Computed values

Formula; Space group; Functional; net magnetization [μB/atom]
Fe₂Co; Cmcm; DFT-r2SCAN; 2.46
Ca₂Mg₆SnP₆; R3̄; DFT-r2SCAN; 0.00
MnNi₄Ga₃; R3̄m; DFT-r2SCAN; 0.57
Cu₂Ag₂Sn; R3̄m; vdW-DF-cx; 0.00
PtSe₄; P2₁/c; r2SCAN+rVV10; 0.00
LiLaPt2O4; P42/mmc; DFT-r2SCAN; 0.00
Ag2NOF7; P1; r2SCAN+rVV10; 0.00
ScVPt₆; Fm3̄m; DFT-r2SCAN; 0.14